Calculated properties

Fe₃O₄ (F4̄3m, cubic) by HSEsol -> largest spin moment on one atom 3.803 μB [measured: Fe3O4 (Fd-3m): ordered moment = 3.82 μB (for Fe, A site, polarized neutron diffraction)]